Simulation summary

TaNb$_3$B$_3$C (Cm) was studied in DFT-r2SCAN (remark: doubtful: the cell and its end members may not have kept one structure), where its formation energy referenced to the Cm phases of TaNb$_3$B$_4$ and TaNb$_3$C$_4$ equals 195.5 meV per atom.